- Ag2CaSnS4 [I-42m, tetragonal]: LDA (VWN) calculated minimum direct band gap 0.880 eV
- ScInGaN3 [P3m1, trigonal], at 12 GPa: HSE06 calculated minimum direct band gap 3.284 eV
- GaPbIO6 [P312, trigonal], -0.5% biaxial strain in the (0001) plane: PBEsol calculated minimum direct band gap 2.044 eV
- YIn2AlN4 [Pm]: RS-DDH calculated minimum direct band gap 1.960 eV